DFT results

aqueous ligand substitution [Ge(OH)₄] + C₆H₈O₇ → [Ge(C₆H₆O₇)(OH)₂(H₂O)] + H₂O, ligand, in any protonation state: citrate by LC-ωPBE-D3(BJ)/SMD//B3LYP-D4 with no outer waters (remark: not checked against measurements, and ωB97M-V/SMD's mean absolute error on binding constants is 8.1 log units) -> decadic logarithm of K_eq at 25 °C -1.5